Calculated properties

monoclinic ZnNiO2 (C2/m); r²SCAN+U; density: 6.85 g/cm³; energy above competing phases: 60 meV/atom
tetragonal PbBiOF3 (P4/nmm); r²SCAN; density: 8.38 g/cm³; energy above competing phases: 21 meV/atom; cohesive energy: 3.99 eV/atom
tetragonal NaRuO2F2 (P-42_1m); r²SCAN; density: 4.40 g/cm³; energy above competing phases: 23 meV/atom; cohesive energy: 4.37 eV/atom
orthorhombic Ti7Mn8Sn5 (Cmcm); r²SCAN; calculated band gap: 0.00 eV
Cu2Ti2O5 (C2/m); r²SCAN; density: 4.76 g/cm³; energy above competing phases: 32 meV/atom; cohesive energy: 5.84 eV/atom
ScMn2Al (I4/mmm); r²SCAN; formation energy: -0.22 eV/atom
triclinic CuNiF7 (P-1); derived from the RPA on formation and cohesion (on r²SCAN's orbitals); formation energy per F atom by the RPA: -1.63 eV
LiVSiO4 (Cmcm); HSE; calculated band gap: 3.36 eV